compound  symmetry  case  functional  remark  result
ordered MoSeS0.5Te0.5  -  isolated sheet  LDA  -  energy of mixing from Mo2S3Te and Mo2Se3Te as such sheets 1.279 meV/atom
α-gallium oxide  R-3c, No. 167  (0001)-oriented surface, 4.5-Å-thick slab  LDA  doubtful: it includes the strain energy of another functional's geometry  surface energy 1.52 J/m2